Simulation summary

## LaMg6Ga2 (space group P4/mmm), (112) surface
r²SCAN results
remark: on (112), next to Ga, La and Mg
energy of H2's fragments side by side in r2SCAN: -0.79 eV

## AlC2Cr2Ti (space group P63/mmc), (0001) facet
r²SCAN results
remark: on the Cr side of (0001), next to Cr
energy of H2's fragments side by side in r2SCAN: -2.19 eV

## Mg4Zr3 (space group I4/mmm), (001) facet
r²SCAN results
remark: on the first side of (001), next to Mg and Zr
energy of H2's fragments side by side in r2SCAN: -0.45 eV

## Ga2GeTe (space group I-42d), (110) facet
r²SCAN results
remark: on (110), next to Ga and Ge
energy of H2's fragments side by side in r2SCAN: -0.69 eV

## N4TaTi4 (space group I4/m), (001) facet
r²SCAN results
remark: on (001), next to Ta and Ti
energy of H2's fragments side by side in r2SCAN: -0.50 eV

## CeTe2S (space group Cmcm), (010) surface
r²SCAN results
remark: on (010), next to Ce and Te
energy of H2's fragments side by side in r2SCAN: 1.85 eV

## HfZr (space group P-6m2), (10-11) surface
r²SCAN results
remark: on the Zr side of (10−11), next to Hf and Zr
energy of H2's fragments side by side in r2SCAN: -1.72 eV

## Mg7Tm (space group Cmcm), (001) facet
r²SCAN results
remark: on (001), next to Mg and Tm
energy of H2's fragments side by side in r2SCAN: -1.17 eV